The removal of one surface atom as GeCl2(g) on initially clean Ge(100)-p(2×2) with buckled dimers after adsorption of 7.8 Cl atoms per nm² (1.28 nm² surface cell) was studied in r²SCAN+rVV10 (remark: not checked against measurements; a rebuilt layer, which a real surface needn't reach; an upper bound), where its removal energy of the most easily removed site found, with surface species providing any ligands equals 1.01 eV.
Within r²SCAN ΔSCF on r²SCAN+rVV10 geometries, a Cl atom (bonded to B; accepting an H bond from N; one of 2 alike) of intact adsorbed BCl3 on AlN(10-10) with one NH2 on each surface Al atom and one H on each surface N atom (coverage 1.08 × 10¹⁴ cm⁻²) (remark: its lab check passed, but had no case like this) is found to have a Cl 2p3/2 binding energy (referenced to the vacuum level of the adsorbate-free surface, calibrated to one measured line) of 203.39 eV.
A Ga atom (with a share of the trapped electrons; neighbours O at 1.92, 1.93, 2.11 and 2.11 Å; nearest metal Ga at 2.48 Å; 2.54 Å from the defect) at an O vacancy holding one H (charge -1; as H on metal; the missing O was bonded to 1 In and 3 Ga; nearest metals Ga at 1.8 Å, Ga at 2.0 Å, In at 2.5 Å, Ga at 2.5 Å and Ga at 3.1 Å) in In-Ga-Zn oxide (amorphous, 1:4:1 metal atomic ratio) was studied in HSE06 on r²SCAN geometries (remark: such values missed their lab check; a learned potential made the glass; metals trap two of the electrons, and in HSE06 such forms are almost never as stable as charge +1), where its ⁷¹Ga C_Q equals -29.5 MHz and its asymmetry ηQ of the quadrupole coupling tensor equals 0.19.
a shorted capacitor of polar (Pca21) Hf0.5Zr0.5O2 (001) between O-ended RuO2(100) electrodes (8 cation planes thick, ordered alloy, rutile RuO2 strained to fit the film, abrupt single-domain model, polarization counted from cubic fluorite, with 1 O added for each outermost cation at its top interface, polarized away from the top interface, at the interface that the polarization points toward) was studied in r²SCAN+rVV10 (remark: not checked against measurements; the film reconstructed here), where its interlayer spacing between the last cation layer of the film and the first electrode layer equals 1.52 Å, its electrode rumpling (first atomic layer) equals 0.53 Å, its areal charge density σ of the nearer electrode half from Bader analysis equals -2.14 e/nm², its average net Bader charge of the outermost O in the film equals -1.14 e and its largest outward offset of the film's O from its terminal cation layer equals 1.28 Å.